Computed values

Within r²SCAN+rVV10, AlMe3 adsorbed on fluorinated bixbyite In2O3(111), with 10.1 F per nm² (undissociated, 0.56 molecules/nm²) (remark: partly dissociated, with a bond stretched by over 18%; one of several forms of this termination; at best metastable, as a reacted form is lower in r2SCAN+rVV10) is found to have a shortest bond from adsorbate C to surface In of 2.21 Å, a shortest bond from adsorbate Al to surface F of 1.76 Å and a largest change in Al-C bond length on adsorption of 0.481 Å.

CO adsorbed on bare InP(110) (coverage 0.68 per nm², intact) was studied in r²SCAN+rVV10, where its shortest bond from adsorbate C to surface In equals 2.58 Å and its largest change in C-O bond length on adsorption equals -0.003 Å.